r²SCAN predicts that B2Ir3Pu [No. 191] has a shear modulus of 145 GPa and a Young's modulus of 368 GPa.
r²SCAN predicts that the (110) surface of Ru2FeSn [Fm-3m] has a surface energy of 2.0 J/m2.
r²SCAN predicts that BMo3Zn3 [No. 227] has a density of 8.79 g/cm³, a cohesive energy of 4.01 eV/atom and a states at Fermi level of 0.582 per eV per atom.
r²SCAN gives a (201)-oriented surface of Au5Pd2Zn [No. 55] (remark: on (201), with the saddle 0.18 eV below the gas) a barrier to splitting gaseous H2S in r2SCAN of 0.00 eV.
r²SCAN gives argyrodite Ag9GaSe6 [No. 198] a density of 7.19 g/cm³, an energy above competing phases of -8 meV/atom and a cohesive energy of 2.98 eV/atom.
r²SCAN+U gives ZrMoO4 [I41/amd] a density of 6.60 g/cm³ and an energy above competing phases of 46 meV/atom.
the study of a defect (r²SCAN, against HSE06's band edges) gives B on C's site in 4H-SiC [P63mc] a defect's formation energy in mid-gap, under the growth that favours it of 1.32 eV.
r²SCAN+rVV10 gives GaSb2Sm [No. 20] a shear modulus of 40 GPa and a Young's modulus of 101 GPa.
the study of a molecule's splitting in DFT (r²SCAN, on a path from the gas that only a learned potential relaxed) predicts that a (100)-oriented surface of CoNiV6 [No. 200] (remark: on the V2Ni side of (100)) has a barrier to splitting gaseous H2S in r2SCAN of 0.00 eV.
r²SCAN gives Sc2SbS [Pnma] a formation energy of -1.6 eV/atom.
PET-OMat predicts that Fe3Sc2Si [No. 194] (temperature: 1600) has a difference between the largest and the smallest expansion along the cell's axes, from 300 K to 1600 K, in dynamics under a universal potential of 2.5 10⁻⁶/K.
r²SCAN predicts that CaRh2Sn [No. 225] has a bulk modulus of 131 GPa.
r²SCAN+rVV10 predicts that In4La3Mg7 [No. 71] has a volume of 26 Å³/atom.
r²SCAN+rVV10 gives a (10-11)-oriented surface of N2Sc3Sn [No. 194] a surface energy of 1.7 J/m2.
r²SCAN+rVV10 gives a (111)-oriented surface of Cu2In2MgS5 [No. 20] (remark: may be polar) a surface energy of 0.8 J/m2.
r²SCAN+rVV10 gives a neutral vacant strontium site (VSr) in Pd2SrY [No. 11] (Sr-rich chemical potentials) a formation energy of 2.4 eV.